Computed values

The Ge_{Ta} defect in cubic KTaO3 (1 in 7) was studied in GGA-PBEsol, where its substitution energy equals 6.64 eV.
Ti3Nb2CN4 [C2/m] was studied in r²SCAN, where its formation energy equals -1.53 eV/atom.
Within r²SCAN, the (001) surface of VW5Mo6 [Immm] (6.6 Å film) is found to have a γ_surf of 3.35 J/m².
Within HLE17, Mo substituting for Ru in RuPd7 [Fm-3m] (1 in 4) (remark: doubtful: a missing or small moment may come from starting with too little spin, or none) is found to have a total magnetic moment per cell of 0.009 Bohr magnetons and a maximum spin magnetic moment on a single atom of 0.002 Bohr magnetons.